Computed values

Formula, Symmetry, Case, Theory, Remark, top zone-centre optical mode [1/cm]
MgHgZnSe3, P3m1, -1% biaxial strain in the (11-20) plane, hybrid DFT (HSE06), without LO-TO splitting, 299
CuF3, P6322, -3% biaxial strain in the (10-10) plane, GAM, without LO-TO splitting, 482
beta-MoB2, R-3m, at 10 GPa, DFT (r2SCAN), without LO-TO splitting, 958
MnTiF6, R-3, on the lattice of MnNiF6, DFT (r2SCAN), without LO-TO splitting, 612
K3RbS2, #115, under 0.5 GPa, DFT (LDA), without LO-TO splitting, 210
BeCdO2, #122, -, DFT (r2SCAN), without LO-TO splitting, 683
Hf3O8Zr, #215, -, DFT (LDA), without LO-TO splitting, 726
Ru3Al2Sn, P-3m1, -, hybrid DFT (HSE06), without LO-TO splitting, 304
GaInTe2, #156, -, DFT (LDA), without LO-TO splitting, 251
AlO3Sr, #221, sheared by +3% between the [110] and [001] axes, DFT (PBEsol), without LO-TO splitting, 639
GeLi2SSe2, #44, -, DFT (r2SCAN), without LO-TO splitting, 369
NbPt2, Immm, +1.5% shear strain between [100] and [001], hybrid DFT (HSE06), without LO-TO splitting, 200